Compound	Space group	Theory	ΔEf [eV atom⁻¹]
Nb9Zr	No. 83	DFT-r2SCAN	0.03
AlGa2	No. 164	DFT-r2SCAN	0.11